| compound | case | functional | remark | result |
|---|---|---|---|---|
| fluorinated anatase TiO2(001), with 4.7 terminal F per nm² | surface Ti atom (bonded to 5 O; 1.6 Å below the surface's top heavy atom; one of 3 alike) | r2SCAN+rVV10 | the real surface's full reconstruction is left out | shortest bond length Ti-O 1.82 Å; longest bond length Ti-O 1.92 Å |
| TiN(111) with a complete O monolayer at the would-be N positions and 1/3 ML of H bound to O | surface Ti atom (bonded to 3 O, and to 2 F of the adsorbate; 1.0 Å above the adsorbate-free surface's top heavy atom) beside reacted XeF2 (split into Xe (with no bond to the surface) and 2 × F (on Ti)), 1.08 nm⁻² coverage | r2SCAN+rVV10 | an idealized termination; other products may be lower | shortest bond length Ti-O 1.83 Å; longest bond length Ti-O 2.27 Å; shortest bond length Ti-F (to the adsorbate) 1.80 Å; longest bond length Ti-F (to the adsorbate) 1.82 Å |